DFT results

Compound & Space group & Theory & E_form [eV per atom] \\
\hline
Pb4Sn3S7 & R3m & GGA-PBEsol & -0.52 \\
monoclinic Ca3MgC6 & Pm & GGA-PBEsol & -0.04 \\